DFT-r2SCAN gives MgNb$_{6}$O$_{16}$ in P1 a volume per atom of 12 Å³/atom.